First-principles data

- Bi2Sb4Te9 (space group C2/m), isolated sheet, thickness of 2 layers: PBE+D3(BJ) valence band maximum below the vacuum level 4.76 eV
- TaMo (space group Pm-3m): PBEsol electronic DOS in a window of about ±0.4 eV centered on the Fermi energy 0.678 states/eV per atom
- Mg-La-Au-Al compound MgLaAuAl (space group F-43m), (110) slab, thickness t = 7.6 Å: optB88-vdW (remark: doubtful: it includes the strain energy of another functional's geometry) surface energy 0.92 J/m²
- Bi2O2S (space group I4/mmm), N substituting for O, 1 in 10: WC (remark: doubtful) total spin magnetic moment of the cell 1 μ_B
- WMoS3Te, sheet: TPSS (remark: doubtful) valence band maximum below the vacuum level 5.90 eV
- TiSiC2 (space group R3m), Sc atom occupying a Ti lattice site (ScTi), (0001) biaxial strain ε∥ = -1% (ordered-cell indexing), 1 of 16 sublattice sites: PBE (remark: doubtful: it includes the strain energy of another functional's geometry) energy of substitution 1.65 eV
- SnSi2Ge3 (space group P3m1), In atom occupying a Si lattice site (InSi) (site 2 of 2), 1-in-8 replacement: PW91 (remark: doubtful: it includes the strain energy of another functional's geometry) energy of substitution 0.30 eV
- rock-salt HfN (space group Fm-3m), (001) surface, 6.8 Å film: optB88-vdW electronic DOS in a window of about ±0.2 eV centered on the Fermi energy 0.304 states/eV per atom
- alpha-PbO2-type GeO2: HSE06@PBE calculated largest Eg near the Fermi energy 3.767 eV, calculated energy gap between occupied and unoccupied states 3.767 eV [observed: GeO2 (rutile, P42/mnm): band gap 4.68 eV]
- Ce-Al compound CeAl3, (111) slab, about 10 Å thick, with lanthanum in place of the outermost cerium: r²SCAN electronic DOS in a window of about ±0.2 eV centered on the Fermi energy 0.896 states/eV per atom
- Pt-Cu compound PtCu2 (space group P-3m1), (11-20) slab, thickness t = 6.7 Å: PBE work function φ 4.71 eV
- Sn6C5Ge (space group P3m1), B atom occupying a C lattice site (BC) (site 5 of 5), 1-in-15 replacement: r²SCAN electronic DOS in a window of about ±0.4 eV centered on the Fermi energy 0.048 states/eV per atom